Compound & System & Method & Remark & O K-edge onset energy relative to that of the same atom in the defect-free cell [eV] & O K-edge XAS spectral centroid relative to that of the same atom in the absence of the defect [eV] \\
\hline
amorphous InGaZnO4 & O atom (neighbours Ga at 1.87 Å (which has 4 O), Zn at 1.90 Å (3 O), Zn at 1.99 Å (4 O), In at 2.36 Å (5 O); 2.94 Å from the defect) at an O vacancy (charge +2; the missing O was bonded to 1 Ga and 2 Zn; nearest metals Zn at 2.6 Å, Zn at 2.8 Å, Zn at 2.9 Å, Ga at 2.9 Å and Ga at 3.5 Å) & r2SCAN with a full core hole & such values missed their lab check; a learned potential made the glass & 0.23 & 0.00 \\